- gallium zinc oxide (amorphous, 5 Ga per 1 Zn), O atom (bonded to 4 Ga; 3.31 Å from the defect) at an O vacancy (charge 0; the missing O was bonded to 2 Ga and 2 Zn; nearest metals Ga at 1.5 Å, Ga at 1.7 Å, Zn at 2.5 Å, Zn at 2.6 Å and Ga at 3.3 Å): r²SCAN (remark: such values missed their lab check; a learned potential made the glass) ¹⁷O C_Q -2.84 MHz, electric field gradient asymmetry parameter 0.81
- F on O's site in amorphous In-Ga-Zn oxide (In:Ga:Zn = 5:1:3), at an O site originally bonded to Zn at 1.91 Å, Zn at 1.98 Å, In at 2.16 Å, In at 2.23 Å: r²SCAN (remark: a learned potential made the glass; not checked against measurements; one site in one model) energy of reaction of ½F₂ with the oxygen vacancy of charge 0 to give a filled site of charge +1 (Fermi level at the bottom of the conduction band, negative if energetically favourable) -4.69 eV, energy of reaction of ½F₂ with the oxygen vacancy of charge +2 to give a filled site of charge +1 (Fermi level at the bottom of the conduction band, negative if energetically favourable) -3.55 eV
- O_i in amorphous InGaZnO₄ with a low mass density of 4.75 g/cm³, at a site where it rests at charge 0 as a peroxide ion, with O bonded to Ga at 1.86 Å, and O bonded to Zn at 1.97 Å, In at 2.14 Å: HSE06 (remark: a learned potential made the glass; not checked against measurements, and a related check on crystals missed; the RPA puts such levels lower in energy; one site in one model) charge-state transition level (2-/0) under the CBM 0.93 eV
- the aqueous cleavage of the P-O bond of PO(OH)2-OSi(OH)3 (a cluster model of phosphosilicate glass) by water, 3 further explicit waters, in pure water, an alternative to the lowest path found, direct path with no adduct: LC-ωPBE-D3(BJ)/SMD//B3LYP-D4 (remark: this method missed its lab check) largest free energy barrier at 25 °C measured from the reactants or any preceding minimum 159.3 kJ mol⁻¹
- isolated neutral Sc–Mn atom pair, lowest electronic state found, relative to the separate atoms: scalar-relativistic ωB97M-V (remark: not checked against measurements) interaction energy at a separation of 0.2 Å 9888.5 eV, interaction energy at a separation of 0.25 Å 6144.8 eV, interaction energy at a separation of 0.3 Å 3958.2 eV, interaction energy at a separation of 0.35 Å 2647.3 eV, interaction energy at a separation of 0.4 Å 1845.2 eV, interaction energy at a separation of 0.45 Å 1337.8 eV
- aqueous cleavage of the Si-N bond of SiF3-NHSiH3 (a cluster model of silicon nitride) by water (helped by acetic acid), 3 further explicit waters, etchant at 1 mol/L, associative path: ωB97M-V/C-PCM//B3LYP-D4 (remark: this method missed its lab check; the change with temperature is unreliable; ωB97M-V's Si-N barriers are far below those from measured etch rates) log10(k_Eyring/s⁻¹) per bond at 80 °C with 1 mol/L etchant 5.3
- a single Au adatom on bare tetragonal W2N(001), of the β-Mo2N type: rev-vdW-DF2 (remark: the same calculation in r2SCAN+rVV10 missed its lab check on metal adatoms; the surface is metastable, as it has a lower form) energy change on adsorbing an isolated atom on the surface (negative if bound) -3.934 eV
- InAl7N8 [Cm], Ta on In's site, an ordered alloy, with the pure elements as reservoirs: rev-vdW-DF2 with HSE06 band edges (remark: not checked against measurements) formation energy for E_F in the middle of the band gap -1.95 eV, favoured charge state with the Fermi energy at the middle of the band gap 2 e
- first transition state in the aqueous oxidation of the Si-H bond of Si(OSiH3)3-H (a cluster model of silicon's native oxide) by peracetic acid, 3 further explicit waters, etchant at 1 mol/L, multistep oxidation; at this point: Si-O forms and H transfer: B3LYP-D4/C-PCM distance between the central Si and the leaving H 1.474 Å, absolute value of the imaginary frequency 242 cm^-1, internuclear distance of the nascent Si–O bond 2.024 Å, angle of the bond being formed to the leaving-group bond 75 degrees
- sp²-bonded amorphous BN, reaction B-N + HF → B-F + H-N of one molecule with one B-N bond, at one 1.48 Å bond picked for a low transition state, with the attacked B bonded to 3 N, and the leaving N to 3 B at angles of 102° and 143° to the bond: r²SCAN+rVV10 (remark: not checked against measurements; the glass is a bond-switching model) pre-reactive complex energy relative to the separated reactants (free molecule and empty glass) -0.59 eV
- the fifth transition state in the aqueous cleavage of the Si-O bond of SiF3-OGe(OH)3 (a cluster model of SiGe's oxide) by water (helped by H3PO4), 3 further explicit waters, etchant at 1 mol/L, associative path; at this point: H transfer: B3LYP-D4/C-PCM distance between the central Si and the leaving O 1.814 Å, absolute value of the imaginary frequency 288 cm^-1
- clean monoclinic HfO₂(001) slab, O atom (in C2H5O; bonded to C, and to 2 Hf of the surface) of reacted EtOH (split into C2H5O (on Hf) and H (on O)), coverage 0.95 per nm²: r²SCAN ΔSCF on r²SCAN+rVV10 geometries (remark: not checked against measurements; the surface is metastable, as it has a lower form; other products may be lower) core-level O 1s binding-energy shift (relative to O bonded to H and C in gaseous EtOH) -1.53 eV, initial-state part of the O 1s shift (relative to O bonded to H and C in gaseous EtOH) 1.18 eV, final-state (screening) part of the O 1s shift (relative to O bonded to H and C in gaseous EtOH) -2.71 eV
- the gas-phase dissociation tfac → CH3C(O)CHCCF3 + O, parent molecule: the neutral radical of the trifluoroacetylacetonato ligand: PBE0-D3(BJ)//ωB97X-D3(BJ) (remark: not checked against measurements) BDE at 0 K 5.44 eV
- alpha-gallium oxide, Pt-for-Ga substitution: HSE06 (remark: this charge state isn't settled) nearest-neighbour Pt–O distance, charge state +3 1.89 Å, off-center displacement of Pt (charge state +3) 0.18 Å, nearest-neighbour Pt–O distance, charge state +2 1.90 Å, off-center displacement of Pt (charge state +2) 0.15 Å, nearest-neighbour Pt–O distance, charge state +1 1.99 Å, off-center displacement of Pt (charge state +1) 0.13 Å
- stack of Si3N4 on GaN(1-100), interface 1: r²SCAN (remark: one small model of the interface; the same calculation in HSE06 missed its lab check) hole barrier from GaN into amorphous Si₃N₄ (VBM of GaN minus VBM of amorphous Si₃N₄) -0.74 eV, conduction band offset, E_C(a-Si₃N₄) − E_C(GaN) 1.93 eV
- the reaction WOCl4* + SiI3* → WOCl3* + SiClI3* on Si-terminated tetragonal WSi2(112): RPBE//rev-vdW-DF2 (remark: this method puts whole depositions too far uphill; the surface itself rearranges; an adsorbate has partly split) ΔE of reaction with adsorbates at infinite separation 0.37 eV
- supported Al_3 cluster on bare β-phase Mo₂N(001), lowest form found, unreacted with the surface: r²SCAN+rVV10 (remark: this method missed its lab check; the slab's magnetism may be an artefact) energy gain per atom on clustering of isolated adatoms (positive if clustering is favourable) 0.21 eV, adatom detachment energy (one atom, final state an isolated adatom) 0.49 eV, ΔE per atom relative to bulk metal -0.54 eV, energy released per atom on forming the adsorbed cluster from free gas-phase atoms (positive if exothermic) 4.28 eV
- amorphous phase of In-Ga-Zn-O with 2:2:1 cation stoichiometry, Ga atom (bonded to 5 O; 3.71 Å from the defect) at interstitial H (charge +1; as a hydroxyl; nearest metals Ga at 2.3 Å, Ga at 2.5 Å, Ga at 2.6 Å, In at 2.7 Å and In at 3.5 Å): r²SCAN (remark: not checked against measurements; a learned potential made the glass; includes a lasting rearrangement of the glass; without the cell's charged background, about 0.2 eV higher per unit of positive charge; with the core hole its sign may differ) Ga 1s XPS binding energy shift (initial-state approximation) referenced to the mean of all Ga sites in the defect-free film -0.07 eV, Ga 1s binding energy shift in the initial-state approximation, relative to the same atom without the defect -0.06 eV
- bixbyite indium oxide, interstitial Cl (Clᵢ) diffusion, path: the lowest for long-range travel, charge -1: r²SCAN (remark: not checked against measurements) lowest principal value of the migration dipole tensor, P_saddle − ⟨P_ground⟩ with the ground state averaged over its orientations (positive when it dilates the lattice) -6.2 eV, intermediate principal value of the saddle-point elastic dipole tensor relative to the orientation-averaged ground state (positive = expansive) -4.5 eV, max. principal value of the migration dipole tensor, transition state minus orientational average of the ground state (> 0 for expansion) 2.2 eV
- bare Ru(0001) surface, Cl atom (bonded to B, and to Ru of the surface; one of 3 alike) of intact adsorbed BCl3, coverage 0.99 per nm²: PBEsol ΔSCF on r²SCAN+rVV10 geometries (remark: its lab check passed, but had no case like this; at best metastable, as a reacted form is lower) Cl 2p3/2 BE (vs. E_F, one-point calibration to experiment) 199.30 eV
- a vacancy of S beside a vacancy of S across the layer in free-standing monolayer 1T-PtS2: rev-vdW-DF2 (remark: not checked against measurements) E_f (q = 0) vs. α-S 4.05 eV, E^f(q = 0) at the Pt-rich limit 3.06 eV, E^f(q = 0) at the S-rich limit 4.05 eV
- gaseous Fe(CO)4(NMe3): PBE0-D3(BJ) molecular dipole moment 5.14 D, HOMO level -6.29 eV, computed E_gap (HOMO-LUMO) 5.00 eV, ZPE 417.6 kJ mol⁻¹, S°_298 491 J/(mol K), strongest infrared absorption peak, harmonic wavenumber 2045 cm^-1
- surface decomposition of SiCl₂N(CH₃)₂* to SiClN(CH₃)₂* + Cl* on the Si termination of tetragonal-phase MoSi₂(112): rev-vdW-DF2 stretched Si-Cl bond length in the TS geometry (bond breaking) 2.43 Å, ν‡ (magnitude of the imaginary frequency, fixed slab) 59 cm^-1, q_Bader(ads) at the TS -0.61 e, ZPE correction to E_a,fwd -0.03 eV
- wz-Al₀.₈₃Sc₀.₁₇N with a cation-site Gd concentration of 8.33%, stress-free, one quasi-random Al36Sc8Gd4N48 cell: HSE06 (remark: not checked against measurements) a-axis lattice parameter 3.250 Å, unit-cell edge c 5.047 Å